| Compound | Symmetry | System | Theory | DOS near E$_{F}$ (about ±0.4 eV) [states/eV per atom] |
|---|---|---|---|---|
| BiNbTe₄ | P2₁/m, #11 | under an applied pressure of 2 GPa | r²SCAN+D3(BJ) | 0.589 |